* monoclinic Hg2 O4 W1 (P2/c): hybrid DFT (HSE06) calculated band gap Eg 2.79 eV
* Ti4GeSiN2 (P-6m2): DFT (r2SCAN) volume per atom 12.6 Å^3/atom
* hexagonal Hf2 N1 Zn1 (P6_3/mmc): r2SCAN+rVV10 density ρ 11.78 g/cm³, energy relative to competing phases 104 meV atom⁻¹, E_coh per atom 6.04 eV/atom, density of states at the Fermi energy 0.37 per eV per atom
* tetragonal O4 Ra2 Ti1 (I4/mmm): a calculation of effective masses (r2SCAN on HSE06's structure, without spin-orbit coupling) largest principal effective mass of holes 1.49 mₑ, energy separation to the next band at the valence band maximum 0.77 eV, minimum interband spacing to the next-higher band over near-edge electron states 0.98 eV, smallest energy separation to the next band among states near the valence band maximum 0.46 eV
* rhombohedral Ga1 Lu3 O6 (R-3): DFT (r2SCAN) conduction-band effective mass 0.42 mₑ
* triclinic F6 I3 Ta1 (P1): the Bethe-Salpeter equation (on r2SCAN's bands) S1 exciton binding energy (BSE) 1.797 eV, energy separation from S1 to the first bright excitonic state 555 meV, total oscillator strength of the lowest bright exciton 0.16 per nm³, lowest bright exciton oscillator strength for optimally polarised light 0.5 per nm³, energy of the lowest singlet exciton relative to the lowest triplet 553.8 meV
* tetragonal Ba1 Cd2 In2 (I4/mmm): DFT (PBEsol) density ρ 7.06 g/cm³, density of states at the Fermi energy 0.46 per eV per atom
* tetragonal Be2 Pt2 Th1 (I4/mmm): DFT (r2SCAN) density ρ 13.32 g/cm³, energy relative to competing phases 88 meV atom⁻¹, E_coh per atom 5.84 eV/atom, density of states at the Fermi energy 0.55 per eV per atom